First-principles data

Task: estimate the DFT-HSE06 result for Zn incorporated on the Hf sublattice in hafnon (HfSiO4) (charge -1, spin 1/2, about Cs symmetry, nucleus: O with 1 Si at 1.57 Å and 1 Hf at 2.09 Å, 2.54 Å from the atom with the most spin) (remark: this charge is never the stable one).
Answer: ¹⁷O principal hyperfine coupling constant (smallest in magnitude) 3.69 MHz, ¹⁷O A-tensor eigenvalue of intermediate magnitude 3.94 MHz, largest-magnitude principal value of the ¹⁷O hyperfine tensor -46.8 MHz and core contribution to the ¹⁷O Fermi contact term 14.1 MHz

Q: What does DFT-HSE06 give for vanadium incorporated on the Zr sublattice in monoclinic ZrO2 (#14) (charge +2, spin 1/2, about C1 symmetry, nucleus: O with 4 Zr at 2.15 to 2.30 Å, 2.54 Å from the atom with the most spin) (remark: a lower, rearranged state exists)?
A: The ¹⁷O principal hyperfine coupling constant (smallest in magnitude) is -1.01 MHz, the ¹⁷O A-tensor eigenvalue of intermediate magnitude is -1.09 MHz, the largest-magnitude principal value of the ¹⁷O hyperfine tensor is -12.0 MHz and the core contribution to the ¹⁷O Fermi contact term is 2.74 MHz.

Task: estimate the DFT-HSE06 result for Si on Hf's site next to Ti on Hf's site in monoclinic HfO2 (P21/c) (charge -1, spin 1/2, about C1 symmetry, nucleus: O with 1 Ti at 2.07 Å and 3 Hf at 2.17 to 2.26 Å, 2.07 Å from the atom with the most spin).
Answer: ¹⁷O principal hyperfine coupling constant (smallest in magnitude) -0.49 MHz, ¹⁷O A-tensor eigenvalue of intermediate magnitude 3.72 MHz, largest-magnitude principal value of the ¹⁷O hyperfine tensor 4.21 MHz and core contribution to the ¹⁷O Fermi contact term -0.40 MHz

Q: What does DFT-HSE06 give for As incorporated on the Ge sublattice adjacent to As incorporated on the Ge sublattice in rutile GeO2 (charge +1, spin 1/2, about C2v symmetry, nucleus: O with 3 Ge at 1.87 to 1.90 Å, 4.34 Å from the atom with the most spin, mean of 2 alike) (remark: this charge is never the stable one)?
A: The ¹⁷O principal hyperfine coupling constant (smallest in magnitude) is -16.9 MHz, the ¹⁷O A-tensor eigenvalue of intermediate magnitude is -17.0 MHz, the largest-magnitude principal value of the ¹⁷O hyperfine tensor is -21.0 MHz and the core contribution to the ¹⁷O Fermi contact term is 0.65 MHz.

Q: What does DFT-HSE06 give for N incorporated on the O sublattice adjacent to F incorporated on the O sublattice in zircon (ZrSiO4) (charge +1, spin 1/2, about Cs symmetry, nucleus: O with 1 Si at 1.62 Å and 2 Zr at 2.13 to 2.28 Å, 2.85 Å from the atom with the most spin, mean of 2 alike)?
A: The ¹⁷O principal hyperfine coupling constant (smallest in magnitude) is 0.30 MHz, the ¹⁷O A-tensor eigenvalue of intermediate magnitude is 0.42 MHz, the largest-magnitude principal value of the ¹⁷O hyperfine tensor is -6.87 MHz and the core contribution to the ¹⁷O Fermi contact term is 1.72 MHz.

Q: What does DFT-HSE06 give for Ta incorporated on the Hf sublattice adjacent to Mg incorporated on the Hf sublattice in HfZrO4 (#7) (polar orthorhombic phase, Hf and Zr in alternate (001) planes, charge 0, spin 1/2, about C1 symmetry, nucleus: O with 2 Hf at 2.02 to 2.21 Å and 1 Zr at 2.17 Å, 2.62 Å from the atom with the most spin)?
A: The ¹⁷O principal hyperfine coupling constant (smallest in magnitude) is -0.95 MHz, the ¹⁷O A-tensor eigenvalue of intermediate magnitude is -1.13 MHz, the largest-magnitude principal value of the ¹⁷O hyperfine tensor is -33.7 MHz and the core contribution to the ¹⁷O Fermi contact term is 9.07 MHz.

Q: What does DFT-HSE06 give for Hf on Al's site next to Hf on Al's site in alpha-Al2O3 (R-3c) (charge +1, spin 1/2, about D3 symmetry, nucleus: O with 4 Al at 1.87 to 1.98 Å, 3.59 Å from the atom with the most spin, mean of 3 alike)?
A: The ¹⁷O principal hyperfine coupling constant (smallest in magnitude) is -0.91 MHz, the ¹⁷O A-tensor eigenvalue of intermediate magnitude is -0.96 MHz, the largest-magnitude principal value of the ¹⁷O hyperfine tensor is -1.56 MHz and the core contribution to the ¹⁷O Fermi contact term is -0.06 MHz.

Task: estimate the DFT-HSE06 result for F incorporated on the O sublattice adjacent to B incorporated on the Mg sublattice in MgO (#225) (charge +1, spin 1/2, about Cs symmetry, nucleus: O with 6 Mg at 2.04 to 2.13 Å, 4.19 Å from the atom with the most spin, mean of 2 alike).
Answer: ¹⁷O principal hyperfine coupling constant (smallest in magnitude) -4.52 MHz, ¹⁷O A-tensor eigenvalue of intermediate magnitude -4.54 MHz, largest-magnitude principal value of the ¹⁷O hyperfine tensor -5.64 MHz and core contribution to the ¹⁷O Fermi contact term 0.13 MHz

Task: estimate the DFT-HSE06 result for interstitial Ir in alpha-quartz SiO2 (P3221) (charge +2, spin 1/2, about C1 symmetry, nucleus: O with 2 Si at 1.68 Å and 1 Ir at 2.01 Å, 2.01 Å from the atom with the most spin).
Answer: ¹⁷O principal hyperfine coupling constant (smallest in magnitude) 0.21 MHz, ¹⁷O A-tensor eigenvalue of intermediate magnitude -0.57 MHz, largest-magnitude principal value of the ¹⁷O hyperfine tensor -6.82 MHz and core contribution to the ¹⁷O Fermi contact term 0.50 MHz

Q: What does DFT-HSE06 give for Os incorporated on the Ti sublattice in rutile TiO2 (#136) (charge +1, spin 3/2, about D2h symmetry, nucleus: O with 1 Os at 1.94 Å and 2 Ti at 2.00 to 2.01 Å, 1.94 Å from the atom with the most spin, mean of 4 alike)?
A: The ¹⁷O principal hyperfine coupling constant (smallest in magnitude) is -4.40 MHz, the ¹⁷O A-tensor eigenvalue of intermediate magnitude is 5.72 MHz, the largest-magnitude principal value of the ¹⁷O hyperfine tensor is -9.54 MHz and the core contribution to the ¹⁷O Fermi contact term is 5.81 MHz.

Q: What does DFT-HSE06 give for Hg on Sn's site in rutile SnO2 (P42/mnm) (charge -1, spin 1/2, about C2h symmetry, nucleus: O with 2 Sn at 2.03 Å and 1 Hg at 2.14 Å, 2.14 Å from the atom with the most spin, mean of 2 alike)?
A: The ¹⁷O principal hyperfine coupling constant (smallest in magnitude) is -46.0 MHz, the ¹⁷O A-tensor eigenvalue of intermediate magnitude is -47.0 MHz, the largest-magnitude principal value of the ¹⁷O hyperfine tensor is -124 MHz and the core contribution to the ¹⁷O Fermi contact term is 21.4 MHz.

Task: estimate the DFT-HSE06 result for Fe incorporated on the Ga sublattice adjacent to F incorporated on the O sublattice in beta-Ga2O3 (charge +1, spin 5/2, on the O site with 3 Ga at a mean 1.91 Å and the Ga site with 6 O at a mean 2.00 Å, about C1 symmetry, nucleus: O with 3 Ga at 1.87 to 2.12 Å and 1 Fe at 1.98 Å, 1.98 Å from the atom with the most spin).
Answer: ¹⁷O principal hyperfine coupling constant (smallest in magnitude) -8.78 MHz, ¹⁷O A-tensor eigenvalue of intermediate magnitude -9.31 MHz, largest-magnitude principal value of the ¹⁷O hyperfine tensor -19.6 MHz and core contribution to the ¹⁷O Fermi contact term 3.45 MHz